Calculated properties

When interstitial Ru in wurtzite GaN (space group P63mc) (charge +1, spin 1/2, about Cs symmetry, nucleus: Ga with 4 N at 1.90 to 1.94 Å, 4.2 Å from the atom with the most spin) is calculated with HSE06 (remark: this charge is never the stable one; the isotropic part lacks core polarization), the isotropic hyperfine parameter a(⁶⁹Ga) is 209 MHz and the anisotropic part (A∥ − a_iso)/2 of the ⁶⁹Ga hyperfine interaction is 10.9 MHz. We ran r²SCAN+rVV10 on rescaled rev-vdW-DF2 geometries on subsurface interstitial H under the Mo(111) surface (the most weakly bound atom of an adsorbed layer of 9.7 H atoms/nm² (5 per cell), with the others left on the surface, most stable site up to 2.15 Å deep) (remark: the same calculation in rev-vdW-DF2 missed its lab check on pure metals) and found that its energy difference ΔE with respect to H at the surface adsorption site is 0.94 eV. When the reaction AsH2C(CH3)3(g) → AsHC(CH3)3* + H* (dissociative adsorption) at the two atoms of one dimer (bare As and bare As) on β phase of the clean AlAs(001)-c(4×4) surface (dimer in the middle position of its block, in-plane cell area 1.28 nm²) is calculated with HSE06-D3(BJ)//r²SCAN+rVV10 (remark: not checked against measurements; other bonds change too), the reaction energy with the separated reactants as the zero of energy, to the product is 0.60 eV. We ran HSE06 on S on O's site next to interstitial H in monoclinic HfO2 (space group P21/c) (charge 0, spin 1/2, on the O site with 3 Hf at a mean 2.08 Å, about C1 symmetry, nucleus: S with 1 H at 1.84 Å and 3 Hf at 2.39 to 2.57 Å, part of the defect, 1.84 Å from the atom with the most spin) (remark: this charge is never the stable one) and found that its ³³S nuclear quadrupole coupling constant is -20.1 MHz, its asymmetry parameter of the electric-field-gradient (EFG) tensor is 0.27, its net unpaired spin inside the atomic Voronoi polyhedron is 0.314 electrons, its s-orbital spin population in the atom's PAW sphere is 0.008 electrons, its integrated p spin density inside the atomic PAW sphere is 0.193 electrons and its d contribution to the site's PAW-sphere spin magnetisation is 0.009 electrons. We ran HSE06 on r²SCAN geometries on an O atom (bonded to 2 In and 1 Ga; 2.82 Å from the defect) at interstitial H (charge -1; as H on metal; nearest metals Ga at 1.6 Å, In at 2.3 Å, In at 3.0 Å, Ga at 3.4 Å and In at 3.5 Å) in amorphous In-Ga oxide (In:Ga = 3:1) (remark: such values missed their lab check; a learned potential made the glass; usually not the lowest form at this charge; includes a lasting rearrangement of the glass) and found that its electric quadrupole coupling constant C_Q of the O-17 nucleus is 5.43 MHz. When an ordered monolayer of the phosphonic acid C6H7O3P (R-PO(OH)2 → RPO3H* + ½ H2, R = phenyl) on bare Re(0001) (4.36 molecules per nm², 2 per cell) is calculated with rev-vdW-DF2 (remark: not checked against measurements), the ΔE_rxn per molecule (vs uncoated surface + gas, negative if favourable) is -2.65 eV, the reaction energy per unit area relative to the uncoated surface and gas-phase molecules (negative = favorable) is -11.5 eV/nm² and the work function of the bare surface is 5.28 eV. We ran PBEsol on HSE06 geometries on In on Ge's site next to S on Ge's site in diamond-cubic Ge (space group Fd-3m) (at the measured lattice, charge 0, spin 1/2, about C3v symmetry, nucleus: In with 3 Ge at 2.56 Å and 1 S at 2.65 Å, part of the defect, 4.03 Å from the atom with the most spin) (remark: the cell is far too small for this state; sensitive to the k-mesh; rough, as it's sensitive to the k-mesh; the isotropic part lacks core polarization) and found that its isotropic part of the ¹¹⁵In hyperfine interaction is 52.5 MHz and its axial component of the ¹¹⁵In hyperfine tensor, (A∥ − a_iso)/2 is 1.64 MHz. We ran HSE06 (relaxed in HSE06) on amorphous gallium zinc oxide (1:2 Ga:Zn) with one O replaced by F (O site with Ga–O = 1.89 Å and Zn–O = 1.96, 2.01, 2.02 Å before defect formation) (remark: a learned potential made the glass; not checked against measurements; one site in one model) and found that its Fermi level, counted upwards from the conduction band minimum, at which the ion takes two electrons and parts into a neutral O vacancy and a distant ion (charge +1) is 0.34 eV. When a two-Si-backed N dangling-bond trap near Si₃N₄ on polar-face Al₀.₂₅Ga₀.₇₅N (4.8 Å into the amorphous Si3N4 from interface 2, the N face, (000-1), of Al0.25Ga0.75N against Si3N4, total charge 0, reaction: N-H → bare N + H on a nearby anion) is calculated with r²SCAN + harmonic transition-state theory (remark: one path at one site in one model; only H's modes are counted; no tunnelling; not checked against measurements), the ratio of forward rate constants for H and D, kf(H)/kf(D), at 125 °C is 3.3, the ratio of forward rate constants for H and D, kf(H)/kf(D), at 400 °C is 2.2, the hydrogen/deuterium rate ratio of the back reaction at 125 °C is 3.7 and the hydrogen/deuterium rate ratio of the back reaction at 400 °C is 2.3. We ran rev-vdW-DF2 on acac dissociation from adsorbed AlH(acac) on Al-terminated NiAl(100) (acac: acetylacetonate) and found that its Al-O bond length in the transition state (breaking bond) is 3.01 Å, its magnitude of the imaginary vibrational wavenumber at the saddle point, slab kept rigid is 31 cm⁻¹ and its E_ZPE(TS) − E_ZPE(IS) is -0.06 eV. When 3C-SiC (space group F-43m) doped with 1.5×10²¹ cm⁻³ Mn occupying 3.12% of the C sites (neutral dopant array, unrelaxed cell (undoped r2SCAN lattice), site symmetry m, SOC off) is calculated with LAK on r²SCAN geometries (remark: not checked against measurements; another form is close in energy, and other methods may prefer it; the valence band edge is ill-defined), the band center of the majority-spin Mn d impurity band in the conduction band relative to E_VBM is 3.68 eV, the bottom of the majority-spin Mn d level in the conduction band, above the valence band edge is 2.94 eV, the top of the manganese d level, majority spin, in the conduction band, above the valence band edge is 4.34 eV, the filling of the majority-spin manganese d level in the conduction band is 0.0 % and the localisation on the Mn atom of the majority-spin Mn d band in the conduction band is 34 %. We ran binary-encounter-Bethe (BEB) theory on G0W0 levels//ωB97X-D3(BJ) on gaseous ZnEt2(NMe3) (name: diethyl(trimethylamine)zinc) (remark: not checked against measurements) and found that its Maxwellian-averaged ionization rate coefficient at an electron temperature of 2 eV is 8.7e-16 m³/s, its Maxwellian-averaged ionization rate coefficient at an electron temperature of 3 eV is 6.1e-15 m³/s, its Maxwellian-averaged ionization rate coefficient at an electron temperature of 5 eV is 3.7e-14 m³/s and its Maxwellian-averaged ionization rate coefficient at an electron temperature of 10 eV is 1.9e-13 m³/s. We ran r²SCAN+rVV10//rev-vdW-DF2 on the reaction HfCp(NH)Cl* → HfCpNCl* + H* on Hf/N-terminated HfN(100) (remark: the same calculation in rev-vdW-DF2 missed its lab check; the barrier may be too low, as DFT didn't follow the whole path) and found that its transition-state energy relative to the adsorbed reactant is 1.48 eV. When an O atom (neighbours Ga at 1.84 Å (which has 4 O), Zn at 2.02 Å (4 O), In at 2.11 Å (5 O); 3.22 Å from the defect) at an O vacancy (charge +2; the missing O was bonded to 4 Zn; nearest metals Zn at 2.3 Å, Zn at 2.4 Å, Zn at 2.4 Å, Zn at 3.3 Å and Zn at 3.4 Å) in InGaZnO₄ in the amorphous state is calculated with r2SCAN (remark: not checked against measurements; a learned potential made the glass; without the cell's charged background, about 0.2 eV higher per unit of positive charge; with the core hole its sign may differ), the O 1s BE shift (initial state only) vs. mean O BE of the defect-free film is -0.06 eV and the O 1s binding energy shift without final-state effects, relative to the same atom in the absence of the defect is -0.95 eV. When migration of the Pt interstitial in alpha-Al₂O₃ (space group R3̄c) (path: the lowest for long-range travel, charge 0) is calculated with HSE06 (remark: depends on the cell's size; not checked against measurements), the migration energy is 1.17 eV. When Na on Al's site in GaAl3P4 (space group P-43m) (an ordered alloy) is calculated with DD-RSH-CAM, the photoluminescence linewidth at 300 K for recombination of a conduction-band electron with the defect in charge state -1 is 0.33 eV.